DFT results

| crystal | method | remark | activation energy from the adsorbed reactant [eV] |
|---|---|---|---|
| the reaction SiCl2I* → SiClI* + Cl* on Co/Si-terminated CoSi2(110) | r²SCAN+rVV10//rev-vdW-DF2 | the same calculation in rev-vdW-DF2 missed its lab check | 0.50 |